Formula & Case & Method & ²⁵Mg quadrupolar coupling constant C$_Q$ [MHz] & η$_{EFG}$ & Voronoi atomic spin population ρ [electrons] & s-orbital spin population in the atom's PAW sphere [electrons] \\
\hline
magnesium oxide & B incorporated on the Mg sublattice, charge 0, spin 1/2, about C3v symmetry, nucleus: Mg with 6 O at 2.03 to 2.12 Å and 1 B at 2.53 Å, 2.53 Å from the atom with the most spin, mean of 3 alike & HSE06 & -1.64 & 0.71 & 0.006 & 0.001 \\